Computed values

Within DFT (r2SCAN), monoclinic LiV4S8 [C2/m, no. 12] is found to have a calculated energy gap Eg in the insulating spin channel of 0.55 eV.

Within DFT (r2SCAN), orthorhombic LiRuO4 [Cmcm, no. 63] is found to have a calculated energy gap Eg in the insulating spin channel of 2.54 eV.